Relaxed structures from a DFT study of interstitial C near the interface of HfO2/SiO2 on Si(001) (model 2)

They can include metastable forms and reference structures, such as a clean host or a free molecule. Learned potentials proposed many of the starting structures, and made any amorphous part.

A periodic cell (CH4Hf33O130Si122, charge +1, net moment 1 μB), relaxed in r2SCAN:
290
Lattice="10.8885 0 0 0 10.8885 0 -0.2638 -0.329 39.0348" pbc="T T T"
O 7.939 7.994 0.201
O 2.731 8.075 0.276
O 2.65 2.574 0.382
Si 7.371 1.646 0.625
Si 1.628 6.915 0.632
Si 9.014 9.181 0.567
Si 8.98 3.454 0.731
Si 6.826 6.901 0.71
Si 1.565 1.427 0.801
Si 3.722 3.716 0.836
Si 3.834 9.198 0.76
Si 5.465 2.53 1.849
Si 10.763 8.042 1.763
Si 8.024 5.25 1.915
Si 10.761 2.548 1.992
Si 8.085 10.773 2.037
Si 2.601 5.325 2.093
Si 5.359 8.052 2.107
Si 2.672 10.729 2.076
Si 9.452 6.649 3.216
Si 4.098 1.219 3.325
Si 6.691 3.923 3.325
Si 1.21 9.347 3.288
Si 9.505 1.155 3.403
Si 1.196 3.957 3.371
Si 4.013 6.64 3.418
Si 6.696 9.455 3.411
Si 2.662 2.586 4.646
Si 8.106 8.017 4.638
Si 8.087 2.562 4.671
Si 5.361 5.259 4.732
Si 10.75 5.328 4.699
Si 2.597 8.016 4.678
Si 10.832 10.689 4.742
Si 5.347 10.77 4.779
Si 1.322 1.203 6.028
Si 9.418 3.934 6.048
Si 1.26 6.658 6.05
Si 6.741 6.654 6.024
Si 6.739 1.236 6.079
Si 3.985 3.922 6.077
Si 9.442 9.347 6.069
Si 3.957 9.372 6.059
Si 5.376 2.583 7.431
Si 10.823 2.565 7.368
Si 2.621 5.302 7.41
Si 8.071 5.297 7.408
Si 5.349 7.999 7.379
Si 10.809 8.002 7.426
Si 2.632 10.738 7.428
Si 8.081 10.733 7.412
Si 9.457 1.216 8.747
Si 6.712 9.351 8.746
Si 4.016 1.202 8.756
Si 1.27 3.926 8.754
Si 6.728 3.956 8.797
Si 9.443 6.638 8.763
Si 3.989 6.659 8.774
Si 1.267 9.374 8.787
Si 2.659 2.574 10.086
Si 8.138 2.604 10.128
Si 5.347 5.305 10.143
Si 10.782 5.269 10.117
Si 8.084 7.998 10.107
Si 5.362 10.716 10.097
Si 10.76 10.713 10.121
Si 2.638 8.026 10.155
Si 1.266 1.21 11.384
Si 6.764 1.188 11.392
Si 4.008 3.91 11.485
Si 1.229 6.637 11.462
Si 6.742 6.654 11.486
Si 9.401 9.35 11.511
Si 4.02 9.397 11.51
Si 9.476 3.956 11.57
Si 2.583 -0.101 12.775
Si 0.026 2.548 12.834
Si 5.439 2.51 12.761
Si 2.601 5.283 12.792
Si 5.445 8.058 12.846
Si 8.043 10.757 12.839
Si 8.043 5.305 12.924
Si 10.742 7.958 12.864
Si 4.04 6.638 14.048
Si 9.499 1.19 14.123
Si 3.965 1.273 14.099
Si 1.258 9.37 14.108
Si 6.72 3.824 14.241
Si 1.369 3.889 14.269
Si 6.671 9.498 14.316
Si 9.337 6.7 14.354
Si 4.962 4.924 15.318
Si 2.847 8.168 15.314
Si 3.395 3.144 15.434
Si 10.509 4.948 15.408
Si 8.363 2.658 15.534
Si 10.649 10.546 15.458
Si 4.88 10.551 15.531
Si 8.281 8.47 15.685
O 9.407 3.855 15.916
O 3.881 9.301 15.901
O 9.515 9.489 16.039
H 0.405 0.292 16.642
O 2.19 7.353 16.561
H 5.259 5.286 16.736
O 0.313 5.397 16.798
O 8.029 1.888 16.943
O 5.068 0.394 16.993
O 3.813 2.731 17.004
O 7.57 8.305 17.189
Si 1.202 6.512 17.484
Si 4.645 1.679 17.898
O 0.143 7.581 18.1
Si 7.592 1.447 18.434
O 2.088 5.652 18.543
O 7.606 10.693 18.522
O 6.071 2.039 18.629
Si 7.584 9.089 18.602
O 3.568 1.453 19.124
O 3.991 7.342 19.08
O 4.124 9.904 19.396
Si 10.425 7.938 19.529
O 8.86 8.497 19.477
O 8.617 2.014 19.562
O 6.356 8.55 19.552
Si 3.074 6.15 19.701
Si 4.767 8.508 19.873
Si 3.642 0.304 20.22
O 4.1 5.053 20.269
O 0.554 8.848 20.328
O 10.077 6.567 20.365
O 6.679 5.838 20.625
O 10.465 3.679 20.681
Si 9.643 2.269 20.808
O 10.717 1.011 20.892
O 2.061 6.627 20.896
O 2.26 -0.126 21.002
Si 5.401 5.075 21.233
Hf 8.207 6.889 21.302
O 4.624 0.685 21.432
O 4.259 8.361 21.429
O 5.662 3.55 21.674
Hf 1.99 8.509 21.697
Hf 0.092 5.252 21.806
Si 0.985 0.512 21.897
O 7.026 10.54 21.861
O 8.832 2.21 22.229
O 9.083 8.746 22.267
O 9.067 5.678 22.477
O 6.784 7.946 22.523
Si 5.653 0.236 22.551
Si 7.638 9.327 22.749
O 0.703 10.013 22.739
O 5.058 5.718 22.761
O 1.484 1.671 22.869
O 0.578 7.328 22.933
O 1.939 4.98 23.054
O 10.637 3.928 23.303
O 5.961 1.49 23.545
O 2.91 8.156 23.515
Hf 5.385 3.588 23.604
Hf 4.912 7.706 23.561
O 5.289 9.96 23.658
Hf 10.392 8.763 23.943
Hf 9.017 3.041 23.991
Hf 1.488 3.221 24.123
O 3.601 2.958 24.282
O 7.21 3.887 24.316
O 7.891 9.816 24.282
Hf 1.979 6.5 24.412
O 9.005 7.531 24.855
O 10.63 2.244 25.241
O 3.819 6.513 25.165
O 6.152 7.482 25.206
Hf 6.512 0.309 25.312
O 8.148 1.72 25.411
O 0.755 5.128 25.392
O -0.117 10.122 25.438
O 0.676 7.73 25.578
O 5.241 4.383 25.827
O 9.092 4.336 25.973
Hf 10.008 6.185 26.034
O 1.904 3.105 26.143
O 5.726 1.939 26.204
Hf 7.668 8.456 26.242
Hf 9.705 0.693 26.413
Hf 3.859 2.804 26.371
Hf 7.117 3.498 26.444
O 5.481 10.038 26.461
Hf 5.215 6.311 26.708
O 8.091 10.384 26.676
Hf 0.132 3.549 27.044
Hf 1.049 9.278 27.074
O 2.966 8.935 27.243
O 3.315 1.088 27.327
O 9.114 7.487 27.357
O 6.823 5.153 27.563
O 6.472 7.753 27.724
O 9.667 2.169 27.834
O -0.165 5.429 27.832
O 0.028 -0.07 27.95
O 3.804 3.686 28.21
O 3.881 6.363 28.221
Hf 4.404 10.278 28.167
O 7.177 2.69 28.414
O 0.777 7.942 28.531
O 1.035 2.661 28.596
O 6.456 10.271 29.061
Hf 2.918 2.091 29.177
Hf 10.001 6.904 29.204
Hf 2.732 7.893 29.319
O 2.497 10.091 29.367
O 4.612 1.011 29.457
Hf 7.144 4.483 29.531
O 4.58 8.642 29.537
Hf 10.586 1.345 29.62
Hf 6.509 8.19 29.709
Hf 6.581 1.253 29.764
O 8.955 5.218 29.767
Hf 4.119 5.007 29.886
O 8.701 8.334 29.926
O 6.038 6.148 29.962
O 8.58 0.749 30.246
O 5.519 3.414 30.257
O 2.713 6.214 30.522
O 1.663 1.35 30.602
O 2.829 3.566 30.661
O -0.083 10.434 30.777
O -0.197 6.416 31.018
O 10.555 2.79 31.162
O 1.881 8.353 31.212
Hf 8.955 9.956 31.265
Hf 1.986 10.311 31.327
O 7.722 3.715 31.443
Hf 9.727 4.627 31.634
O 7.006 9.117 31.594
O 6.082 1.2 31.832
O 3.903 10.457 31.845
Hf 1.631 2.842 32.119
O 4.892 5.059 32.127
Hf 1.501 6.618 32.27
Hf 5.896 3.278 32.355
O 0.835 4.639 32.505
Si 5.008 0.286 32.744
O 5.354 7.611 32.676
O 3.732 2.604 32.935
O 1.536 0.701 33.034
Si 6.427 8.732 33.083
Si 4.66 6.25 33.235
O 8.987 10.29 33.221
O 8.99 5.334 33.308
O 3.099 6.447 33.433
O 0.482 7.674 33.582
C 4.178 1.577 33.732
O 5.761 10.088 33.665
O 7.614 8.335 34.116
O 6.444 3.541 34.193
O 1.277 2.712 34.399
Si 1.806 1.136 34.561
O 5.485 5.946 34.574
Si 8.642 9.535 34.63
O 3.421 1.235 34.822
Si 9.156 5.256 34.91
Si 0.049 7.716 35.125
O 10.012 3.91 35.24
Si 6.296 4.73 35.265
O 10.019 9.037 35.323
O 9.973 6.487 35.519
Si 0.646 3.635 35.645
O 7.763 5.207 35.71
O 1.042 0.399 35.752
O 1.545 4.941 35.805
O 7.88 10.361 35.805
O 1.348 7.577 36.101
O 5.422 4.322 36.541
Si 1.892 6.201 36.787
O 0.711 2.668 36.934
O 9.596 0.987 36.968
Si 0.303 1.096 37.048
O 3.503 6.213 36.969
Si 8.377 -0.043 37.277
Si 4.626 5.226 37.615
O 7.184 0.714 38.091
O 1.091 5.932 38.18
O 8.99 9.629 38.172
O 0.835 0.435 38.404
H 9.104 3.486 38.374
O 5.712 6.091 38.434
O 3.872 4.136 38.501
H 4.194 9.463 38.582

A periodic cell (CH4Hf33O130Si122, charge +1, net moment 1 μB), relaxed in r2SCAN:
290
Lattice="10.8885 0 0 0 10.8885 0 -0.2638 -0.329 39.0348" pbc="T T T"
O 7.949 7.994 0.191
O 2.743 8.063 0.283
O 2.666 2.568 0.392
Si 7.415 1.646 0.604
Si 1.635 6.908 0.641
Si 9.033 9.173 0.559
Si 9.006 3.459 0.729
Si 6.833 6.904 0.704
Si 1.58 1.422 0.804
Si 3.844 9.191 0.761
Si 3.733 3.711 0.853
Si 5.49 2.52 1.834
Si 10.773 8.037 1.768
Si 8.035 5.251 1.907
Si 10.777 2.544 1.994
Si 8.102 10.769 2.025
Si 2.608 5.319 2.105
Si 5.372 8.05 2.108
Si 2.684 10.722 2.078
Si 9.46 6.644 3.216
Si 4.116 1.215 3.317
Si 6.705 3.917 3.315
Si 1.221 9.343 3.29
Si 9.516 1.15 3.398
Si 1.206 3.95 3.378
Si 4.026 6.638 3.42
Si 6.71 9.456 3.405
Si 2.677 2.579 4.643
Si 8.116 8.015 4.635
Si 8.099 2.557 4.666
Si 5.374 5.251 4.726
Si 10.757 5.323 4.7
Si 2.608 8.012 4.679
Si 10.842 10.685 4.74
Si 5.359 10.767 4.774
Si 1.334 1.198 6.024
Si 9.427 3.928 6.047
Si 6.751 6.648 6.019
Si 1.269 6.653 6.047
Si 6.75 1.232 6.075
Si 3.998 3.917 6.073
Si 9.452 9.343 6.067
Si 3.969 9.369 6.056
Si 5.386 2.578 7.428
Si 10.833 2.559 7.364
Si 2.631 5.295 7.406
Si 8.08 5.292 7.405
Si 5.359 7.993 7.375
Si 10.818 7.996 7.423
Si 2.642 10.732 7.425
Si 8.09 10.728 7.408
Si 9.467 1.211 8.742
Si 6.72 9.345 8.741
Si 4.025 1.197 8.752
Si 1.279 3.921 8.75
Si 6.736 3.951 8.793
Si 9.451 6.633 8.76
Si 3.998 6.653 8.77
Si 1.276 9.368 8.783
Si 2.667 2.568 10.082
Si 8.147 2.598 10.123
Si 5.355 5.299 10.139
Si 10.79 5.263 10.112
Si 2.646 8.02 10.15
Si 8.091 7.992 10.103
Si 5.37 10.709 10.092
Si 10.768 10.706 10.115
Si 1.273 1.202 11.378
Si 6.772 1.182 11.387
Si 4.015 3.904 11.48
Si 1.237 6.631 11.457
Si 6.748 6.647 11.482
Si 9.409 9.343 11.506
Si 4.027 9.39 11.505
Si 9.483 3.95 11.565
Si 2.59 -0.108 12.769
Si 0.031 2.538 12.826
Si 5.446 2.504 12.755
Si 2.607 5.277 12.786
Si 5.45 8.05 12.842
Si 8.051 10.75 12.833
Si 8.049 5.298 12.919
Si 10.749 7.951 12.859
Si 4.044 6.631 14.046
Si 9.505 1.184 14.12
Si 3.971 1.267 14.092
Si 1.264 9.364 14.104
Si 6.725 3.817 14.236
Si 1.373 3.88 14.258
Si 9.343 6.693 14.348
Si 6.677 9.492 14.309
Si 4.967 4.915 15.313
Si 2.852 8.163 15.31
Si 3.397 3.137 15.425
Si 10.514 4.939 15.397
Si 8.368 2.652 15.53
Si 4.887 10.545 15.522
Si 10.653 10.538 15.454
Si 8.285 8.463 15.678
O 9.412 3.849 15.912
O 3.889 9.295 15.894
O 9.519 9.481 16.035
H 0.409 0.282 16.639
O 2.195 7.358 16.564
H 5.263 5.274 16.732
O 0.332 5.384 16.78
O 8.03 1.883 16.939
O 5.073 0.387 16.986
O 3.811 2.722 16.997
O 7.57 8.297 17.18
Si 1.207 6.503 17.475
Si 4.644 1.67 17.89
O 0.136 7.561 18.088
Si 7.589 1.44 18.427
O 2.092 5.643 18.533
O 7.606 10.685 18.515
O 6.069 2.032 18.623
Si 7.583 9.081 18.593
O 3.567 1.442 19.115
O 4.002 7.324 19.074
O 4.116 9.891 19.385
Si 10.421 7.921 19.518
O 6.356 8.545 19.547
O 8.856 8.483 19.469
O 8.609 2.003 19.56
Si 3.077 6.135 19.693
Si 4.766 8.498 19.866
Si 3.636 0.293 20.21
O 4.095 5.033 20.265
O 0.55 8.833 20.315
O 10.069 6.553 20.355
O 6.666 5.827 20.622
O 10.455 3.66 20.684
Si 9.632 2.251 20.808
O 10.706 0.993 20.888
O 2.066 6.618 20.884
O 2.252 -0.136 20.988
Si 5.391 5.062 21.235
Hf 8.193 6.884 21.284
O 4.614 0.672 21.426
O 4.255 8.356 21.42
O 5.655 3.54 21.683
Hf 1.99 8.496 21.679
Hf 0.073 5.238 21.802
Si 0.978 0.497 21.888
O 7.01 10.537 21.868
O 8.822 2.19 22.23
O 9.067 8.749 22.257
O 9.05 5.673 22.461
O 6.772 7.937 22.512
Si 5.634 0.228 22.555
Si 7.62 9.318 22.747
O 0.702 9.996 22.727
O 5.043 5.71 22.76
O 1.474 1.656 22.863
O 0.572 7.306 22.911
O 1.922 4.958 23.038
O 10.612 3.926 23.314
O 2.899 8.141 23.5
O 5.935 1.48 23.552
Hf 5.372 3.579 23.613
Hf 4.902 7.702 23.555
O 5.265 9.949 23.657
Hf 10.383 8.74 23.911
Hf 8.998 3.019 23.994
Hf 1.471 3.203 24.119
O 3.583 2.974 24.293
O 7.198 3.878 24.325
O 7.857 9.793 24.287
Hf 1.978 6.479 24.39
O 9.002 7.496 24.815
O 10.606 2.22 25.237
O 3.807 6.521 25.169
O 6.14 7.486 25.198
Hf 6.475 0.3 25.329
O 8.12 1.71 25.424
O 0.764 5.11 25.391
O 10.713 10.095 25.416
O 0.673 7.709 25.549
O 5.231 4.395 25.836
O 9.083 4.319 25.969
Hf 10.007 6.16 26.008
O 1.879 3.065 26.138
O 5.7 1.955 26.193
Hf 7.689 8.442 26.204
Hf 9.679 0.678 26.413
Hf 3.84 2.831 26.391
Hf 7.102 3.49 26.451
O 5.419 10.072 26.485
Hf 5.206 6.324 26.713
O 8.057 10.371 26.675
Hf 0.119 3.531 27.044
Hf 0.988 9.242 27.045
O 9.157 7.506 27.31
O 2.903 9.017 27.302
O 3.332 1.133 27.382
O 6.818 5.154 27.566
O 6.499 7.757 27.7
O 9.651 2.159 27.836
O -0.186 5.42 27.821
O 0.024 -0.083 27.929
O 3.776 3.731 28.22
O 3.875 6.414 28.223
Hf 4.392 10.331 28.218
O 7.145 2.683 28.44
O 1.027 2.664 28.596
O 0.774 7.954 28.555
O 6.445 10.315 29.092
Hf 2.917 2.128 29.218
Hf 9.989 6.911 29.182
Hf 2.718 7.972 29.356
O 4.6 1.041 29.54
Hf 7.114 4.496 29.53
O 4.6 8.66 29.547
O 2.57 10.153 29.485
Hf 10.575 1.367 29.628
Hf 6.523 8.197 29.677
Hf 6.568 1.278 29.832
O 8.915 5.249 29.773
O 8.713 8.375 29.838
Hf 4.086 5.054 29.891
O 6.018 6.164 29.96
O 8.565 0.759 30.283
O 5.487 3.44 30.273
O 2.677 6.263 30.516
O 1.63 1.392 30.615
O 2.807 3.609 30.677
O -0.075 10.447 30.757
O 10.64 6.484 31.023
O 10.49 2.847 31.118
Hf 8.974 9.948 31.245
O 1.888 8.415 31.257
Hf 1.969 10.379 31.409
O 7.677 3.747 31.465
Hf 9.69 4.682 31.645
O 7.076 9.01 31.574
O 6.027 1.241 31.946
Hf 1.558 2.897 32.118
O 4.836 5.073 32.139
O 3.804 -0.248 32.164
Hf 1.465 6.666 32.267
Hf 5.875 3.325 32.363
O 0.776 4.7 32.484
O 5.383 7.58 32.687
Si 5.076 0.288 32.947
O 1.337 0.769 33.024
O 3.516 2.694 33.069
Si 6.517 8.642 33.068
O 8.982 10.279 33.2
O 8.968 5.348 33.342
Si 4.614 6.263 33.25
O 3.061 6.508 33.426
O 0.454 7.693 33.595
O 5.909 10.008 33.645
O 7.709 8.262 34.104
C 3.543 1.89 34.195
O 6.412 3.579 34.2
O 4.703 1.197 34.27
O 1.08 2.77 34.38
Si 1.817 1.268 34.493
O 5.386 5.945 34.613
Si 8.668 9.527 34.618
Si 9.101 5.325 34.951
Si 0.048 7.751 35.143
Si 6.247 4.755 35.284
O 10.068 9.106 35.324
O 9.914 3.982 35.372
O 9.927 6.56 35.542
Si 0.562 3.672 35.68
O 7.69 5.304 35.716
O 1.273 0.471 35.775
O 1.496 4.962 35.804
O 7.881 10.323 35.798
O 1.345 7.59 36.114
O 5.407 4.311 36.568
Si 1.875 6.205 36.793
O 9.692 0.903 36.86
Si 0.388 1.093 37.023
O 0.697 2.691 36.952
O 3.486 6.206 36.971
Si 8.441 -0.064 37.244
Si 4.611 5.232 37.63
O 7.278 0.734 38.066
O 1.08 5.935 38.19
O 9.031 9.615 38.165
O 0.864 0.435 38.402
H 9.135 3.479 38.37
O 5.701 6.106 38.435
O 3.858 4.154 38.526
H 4.199 9.453 38.58

A periodic cell (CH4Hf33O130Si122, charge +2), relaxed in r2SCAN:
290
Lattice="10.8885 0 0 0 10.8885 0 -0.2638 -0.329 39.0348" pbc="T T T"
O 7.931 7.992 0.186
O 2.734 8.061 0.258
O 2.641 2.563 0.388
Si 7.381 1.644 0.618
Si 1.622 6.913 0.634
Si 9.013 9.171 0.566
Si 8.983 3.452 0.738
Si 6.821 6.903 0.718
Si 1.558 1.426 0.844
Si 3.828 9.191 0.761
Si 3.709 3.705 0.861
Si 5.467 2.521 1.847
Si 10.759 8.037 1.768
Si 8.021 5.249 1.917
Si 10.754 2.551 2.016
Si 8.083 10.768 2.03
Si 2.589 5.323 2.102
Si 5.354 8.052 2.113
Si 2.671 10.716 2.089
Si 9.449 6.645 3.221
Si 4.099 1.213 3.329
Si 6.688 3.917 3.325
Si 1.205 9.339 3.298
Si 9.495 1.147 3.41
Si 1.191 3.958 3.388
Si 4.009 6.637 3.422
Si 6.694 9.455 3.412
Si 8.102 8.015 4.64
Si 2.661 2.582 4.651
Si 8.081 2.557 4.676
Si 5.357 5.253 4.733
Si 10.743 5.328 4.711
Si 2.593 8.01 4.686
Si 10.827 10.684 4.748
Si 5.347 10.767 4.784
Si 1.319 1.199 6.03
Si 6.738 6.649 6.024
Si 6.736 1.232 6.085
Si 3.984 3.918 6.081
Si 9.413 3.929 6.053
Si 1.257 6.654 6.058
Si 9.438 9.342 6.075
Si 3.955 9.368 6.062
Si 5.373 2.579 7.436
Si 10.821 2.56 7.371
Si 2.619 5.296 7.414
Si 8.067 5.293 7.411
Si 5.347 7.994 7.381
Si 10.806 7.999 7.431
Si 2.63 10.734 7.43
Si 8.078 10.729 7.416
Si 9.456 1.212 8.749
Si 6.71 9.346 8.748
Si 4.013 1.197 8.758
Si 1.268 3.921 8.757
Si 6.725 3.952 8.8
Si 9.441 6.633 8.765
Si 3.987 6.654 8.777
Si 1.266 9.37 8.79
Si 2.657 2.569 10.088
Si 8.137 2.6 10.129
Si 5.345 5.3 10.146
Si 10.78 5.264 10.118
Si 8.083 7.993 10.108
Si 5.36 10.711 10.098
Si 10.759 10.709 10.123
Si 2.637 8.022 10.156
Si 1.265 1.204 11.387
Si 6.764 1.183 11.392
Si 4.007 3.905 11.487
Si 1.229 6.632 11.462
Si 6.741 6.648 11.486
Si 9.401 9.344 11.512
Si 4.018 9.392 11.511
Si 9.475 3.95 11.57
Si 2.582 -0.107 12.778
Si 0.026 2.542 12.834
Si 5.439 2.505 12.761
Si 2.599 5.279 12.792
Si 5.445 8.053 12.844
Si 8.045 10.752 12.838
Si 8.041 5.299 12.922
Si 10.743 7.953 12.865
Si 4.042 6.634 14.046
Si 9.501 1.184 14.123
Si 3.965 1.268 14.099
Si 1.258 9.364 14.113
Si 6.72 3.818 14.24
Si 1.367 3.885 14.268
Si 6.672 9.493 14.313
Si 9.337 6.693 14.351
Si 4.963 4.92 15.316
Si 2.854 8.165 15.311
Si 3.394 3.142 15.428
Si 10.506 4.941 15.406
Si 8.365 2.654 15.529
Si 4.883 10.546 15.527
Si 10.648 10.54 15.461
Si 8.283 8.463 15.677
O 9.407 3.848 15.925
O 3.885 9.297 15.907
O 9.512 9.483 16.048
H 0.4 0.283 16.65
O 2.21 7.346 16.568
H 5.256 5.28 16.736
O 0.309 5.397 16.799
O 8.029 1.878 16.941
O 5.077 0.387 16.995
O 3.816 2.73 17.003
O 7.573 8.294 17.19
Si 1.206 6.508 17.472
Si 4.65 1.676 17.887
O 0.155 7.588 18.092
Si 7.59 1.441 18.425
O 7.611 10.686 18.536
O 6.072 2.032 18.635
O 2.077 5.649 18.55
Si 7.59 9.083 18.594
O 3.573 1.449 19.119
O 3.997 7.333 19.09
O 4.133 9.894 19.405
Si 10.432 7.933 19.516
O 8.861 8.481 19.484
O 8.616 2.008 19.561
O 6.37 8.537 19.563
Si 3.074 6.139 19.695
Si 4.781 8.499 19.872
Si 3.649 0.304 20.21
O 4.096 5.04 20.271
O 0.554 8.837 20.336
O 10.086 6.559 20.353
O 6.678 5.824 20.627
O 10.473 3.667 20.682
Si 9.644 2.259 20.796
O 10.717 1.002 20.897
O 2.071 6.619 20.904
O 2.266 -0.132 20.995
Si 5.397 5.063 21.228
Hf 8.205 6.89 21.269
O 4.619 0.687 21.436
O 4.275 8.353 21.435
O 5.652 3.54 21.683
Hf 2.005 8.507 21.676
Hf 0.093 5.248 21.781
Si 0.995 0.509 21.889
O 7.027 10.554 21.873
O 8.836 2.213 22.226
O 9.087 8.763 22.264
O 9.066 5.676 22.452
O 6.791 7.949 22.511
Si 5.647 0.243 22.552
Si 7.638 9.331 22.744
O 0.72 10.01 22.738
O 5.056 5.713 22.762
O 1.491 1.667 22.867
O 0.585 7.316 22.931
O 1.958 4.964 23.056
O 10.644 3.946 23.31
Hf 4.918 7.71 23.534
O 2.915 8.149 23.508
O 5.948 1.495 23.557
Hf 5.368 3.592 23.605
O 5.285 9.967 23.663
Hf 10.401 8.757 23.902
Hf 9.016 3.061 23.969
Hf 1.495 3.211 24.119
O 3.603 2.956 24.316
O 7.197 3.896 24.325
O 7.874 9.806 24.289
Hf 1.993 6.489 24.39
O 9.013 7.525 24.829
O 10.627 2.25 25.234
O 3.827 6.521 25.173
O 6.168 7.473 25.191
Hf 6.496 0.312 25.306
O 8.141 1.729 25.395
O 0.767 5.134 25.401
O -0.139 10.12 25.419
O 0.696 7.731 25.575
O 5.239 4.369 25.872
O 9.103 4.336 25.97
Hf 10.014 6.184 26.005
O 5.73 1.926 26.244
O 1.896 3.101 26.153
Hf 7.682 8.472 26.207
Hf 9.697 0.701 26.382
Hf 3.844 2.783 26.418
Hf 7.125 3.481 26.428
O 5.489 10.014 26.463
Hf 5.241 6.303 26.673
O 8.08 10.402 26.673
Hf 0.134 3.558 27.039
Hf 1.008 9.268 27.037
O 3.3 1.04 27.286
O 9.174 7.554 27.312
O 2.924 8.988 27.368
O 6.876 5.167 27.538
O 6.495 7.754 27.713
O 9.662 2.168 27.821
O -0.175 5.451 27.829
O 0.013 -0.078 27.942
O 3.897 6.303 28.199
Hf 4.452 10.32 28.172
O 3.748 3.587 28.284
O 7.216 2.707 28.431
O 1.022 2.651 28.603
O 0.809 7.992 28.564
O 6.46 10.286 29.128
Hf 2.824 1.882 29.213
Hf 9.999 6.967 29.156
Hf 2.787 7.773 29.236
O 4.717 1.129 29.356
O 2.626 10.542 29.448
Hf 7.153 4.542 29.48
O 4.54 8.676 29.541
Hf 10.529 1.346 29.596
Hf 6.497 8.188 29.682
Hf 6.607 1.315 29.79
O 8.93 5.322 29.769
O 8.667 8.366 29.841
Hf 4.08 4.868 29.891
O 5.985 6.133 29.948
O 8.586 0.764 30.298
O 5.603 3.408 30.284
O 2.635 6.106 30.436
O 1.464 1.395 30.679
O -0.08 10.351 30.733
O 2.882 3.4 30.755
O 10.657 6.572 31.017
O 10.471 2.912 31.123
O 2.056 8.398 31.115
Hf 8.959 9.929 31.247
Hf 1.963 10.365 31.334
O 7.782 3.796 31.452
Hf 9.72 4.773 31.63
O 7.056 9.018 31.584
O 6.05 1.279 31.986
O 3.815 -0.156 32.057
Hf 1.456 2.905 32.095
O 4.866 4.992 32.154
Hf 1.506 6.718 32.204
Hf 6.073 3.365 32.352
O 0.807 4.748 32.453
O 5.429 7.515 32.679
Si 5.091 0.269 32.886
O 1.367 0.695 33.05
Si 6.518 8.619 33.073
Si 4.638 6.21 33.237
O 8.965 10.29 33.196
O 3.51 2.698 33.258
O 8.955 5.393 33.321
O 3.087 6.489 33.36
O 0.527 7.761 33.55
O 5.845 9.975 33.629
C 3.472 1.768 34.108
O 7.71 8.272 34.112
O 6.434 3.522 34.248
O 4.537 1.059 34.288
O 1.025 2.756 34.379
Si 1.672 1.238 34.526
O 5.37 5.883 34.613
Si 8.674 9.538 34.625
Si 9.095 5.363 34.932
Si 0.089 7.779 35.101
O 9.889 4.006 35.347
Si 6.254 4.726 35.314
O 10.092 9.124 35.292
O 9.957 6.589 35.475
Si 0.523 3.69 35.695
O 7.686 5.338 35.697
O 1.195 0.458 35.817
O 1.49 4.953 35.789
O 7.874 10.328 35.793
O 1.376 7.585 36.073
O 5.416 4.284 36.593
Si 1.883 6.203 36.786
O 9.633 0.931 36.88
O 3.493 6.18 36.946
O 0.662 2.697 36.951
Si 0.32 1.107 37.081
Si 8.395 -0.063 37.265
Si 4.605 5.216 37.65
O 7.222 0.726 38.068
O 1.07 5.945 38.167
O 9.003 9.614 38.16
O 0.81 0.444 38.438
H 9.112 3.47 38.376
O 5.69 6.093 38.444
O 3.827 4.134 38.515
H 4.184 9.461 38.583
